Calculated properties

Task: estimate the perturbation theory (r²SCAN) result for AgMg$_{2}$GaTe$_{4}$ (I-42m, No. 121).
Answer: clamped-ion permittivity ε$_{∞}$ used for AMSET transport calculations 6.8

Q: What does perturbation theory (r²SCAN) give for Mg$_{2}$GeSiN$_{4}$ (Pc, No. 7) (temperature: 600, bands: hse06, carriers: electrons, doping: 19)?
A: The clamped-ion permittivity ε$_{∞}$ used for AMSET transport calculations is 4.3.

Task: estimate the perturbation theory (r²SCAN) result for TeSe (P1, No. 1).
Answer: clamped-ion permittivity ε$_{∞}$ used for AMSET transport calculations 18.4

Task: estimate the perturbation theory (r²SCAN) result for CsK(ClO4)2 (R-3m).
Answer: clamped-ion permittivity ε$_{∞}$ used for AMSET transport calculations 2.2

Q: What does perturbation theory (r²SCAN) give for ThSe$_{2}$ (Pnma, No. 62)?
A: The clamped-ion permittivity ε$_{∞}$ used for AMSET transport calculations is 9.9.

Q: What does perturbation theory (r²SCAN) give for TlBr$_{2}$ (Pnna, No. 52)?
A: The clamped-ion permittivity ε$_{∞}$ used for AMSET transport calculations is 4.3.

Q: What does perturbation theory (r²SCAN) give for SrPdTeO$_{6}$ (P312, No. 149)?
A: The clamped-ion permittivity ε$_{∞}$ used for AMSET transport calculations is 4.5.

Q: What does perturbation theory (r²SCAN) give for alpha-Mg$_{2}$V$_{2}$O$_{7}$ (P2$_{1}$/c, No. 14)?
A: The clamped-ion permittivity ε$_{∞}$ used for AMSET transport calculations is 3.6.